| Compound | Space group | System | Theory | Result |
|---|---|---|---|---|
| WZnAl2 | I-4m2 | +1% biaxial strain in the (001) plane | DFT (PBEsol) | lowest optical phonon at the zone centre (negative if imaginary) 137.0 cm⁻¹ |
| In$_{2}$Ga$_{2}$AlAs$_{5}$ | I$\bar{4}$m2, #119 | under biaxial strain of +1.6% in the (001) plane, other dimensions fixed | HSE06 hybrid DFT | lowest optical phonon at the zone centre (negative if imaginary) 51.44 cm⁻¹ |
| HfSn2S5Se | P3m1 | - | rVV10 | lowest optical phonon at the zone centre (negative if imaginary) 18.63 cm⁻¹ |
| AcHgO$_{6}$I | P312, #149 | - | r2SCAN meta-GGA | lowest optical phonon at the zone centre (negative if imaginary) -30.80 cm⁻¹; mean electronic relative permittivity 3.831; long-wavelength refractive index (mean over directions) 1.957; birefringence (extraordinary less ordinary index) -0.146 |